Simulation summary

formula & case & method & remark & result \\
\hline
*CH2CHCCH2 → *CH2CHCCH + *H over Rh(211) & - & optB88-vdW//rev-vdW-DF2 & the same calculation in rev-vdW-DF2 missed its lab check & activation barrier relative to the adsorbed reactant 0.48 eV \\
the reaction HCOOH* → HCO* + OH* on Ru(0001) precovered with 1.9 (EtCp) per nm² & 1.59 nm² cell & rev-vdW-DF2 & this method missed its lab check on clean surfaces' barriers & activation barrier relative to the adsorbed reactant 0.24 eV \\
cyclo[C(CH2CH3)CH2CH2CH2CH2]* → cyclo[C(CH2CH3)CH2CH2CH2CH]* + H* on Al/Ir-terminated IrAl(110) & - & r²SCAN+rVV10//rev-vdW-DF2 & the same calculation in rev-vdW-DF2 missed its lab check & activation barrier relative to the adsorbed reactant 0.46 eV \\
cyclo[C(CHC)CCCHCH]_ad → CCHCHC(C)CHC_ad on the (111) surface of Ir & - & RPBE//rev-vdW-DF2 & the saddle has no imaginary mode on a rigid slab; DFT didn't follow the whole path & activation barrier relative to the adsorbed reactant 0.26 eV \\
reaction MoH2(cyclo[CCHCHCHCH])(Cp)* → MoH2(Cp)* + cyclo[CCHCHCHCH]* on Mo(110) & - & RPBE//rev-vdW-DF2 & - & activation barrier relative to the adsorbed reactant 0.79 eV \\
elementary step SiH2N(C(CH3)(NCH3))(CH3)* → SiHN(C(CH3)(NCH3))(CH3)* + H* on NiSi(111) with mixed Ni/Si termination & - & rev-vdW-DF2 & this method missed its lab check; the barrier may be too low, as DFT didn't follow the whole path & activation barrier relative to the adsorbed reactant 0.78 eV \\
reaction cyclo[CH2CH2CHCHCH]* → CpH* + H* on Si-terminated C49-TiSi2(021) (axes a < c < b) & - & rev-vdW-DF2 & this method missed its lab check & activation barrier relative to the adsorbed reactant 1.07 eV \\
surface reaction CH3NCH2_ads → CH3NCH_ads + H_ads on Al3Sc(111), Al/Sc termination & - & optB88-vdW//rev-vdW-DF2 & the same calculation in rev-vdW-DF2 missed its lab check & activation barrier relative to the adsorbed reactant 0.63 eV; apparent activation energy relative to the gas-phase reactant -1.43 eV \\